Crystal & Case & Method & Remark & Result \\
\hline
(benzene)(1,3-cyclohexadiene)ruthenium adsorbed on amorphous SiO2 with 4.1 Si-CH3 per nm² & coverage 0.69 per nm², intact & r2SCAN+rVV10 & one small patch, and a learned potential made the glass & shortest nonbonded distance from C of the adsorbed species to H of the substrate surface 2.68 Å; largest change in Ru–C bond distance upon adsorption 0.046 Å; largest change in d(C–C) from the free to the adsorbed molecule -0.013 Å \\
NiCp2 adsorbed on Si(100)-(2×1), with one OH and one H on each dimer, and every OH on the same side of the row & coverage 0.85 per nm², intact & r2SCAN+rVV10 & at best metastable, as a reacted form is lower in r2SCAN+rVV10 & shortest nonbonded distance from C of the adsorbed species to H of the substrate surface 2.46 Å; largest change in Ni–C bond distance upon adsorption -0.012 Å \\
CH$_{4}$ adsorbed on the hydroxylated α-Al$_{2}$O$_{3}$ (0001) surface (15.3 bridging OH nm⁻²) & coverage 0.73 per nm², intact & r2SCAN+rVV10 & - & shortest nonbonded distance from C of the adsorbed species to H of the substrate surface 2.51 Å; largest change in C–H bond distance upon adsorption 0.003 Å \\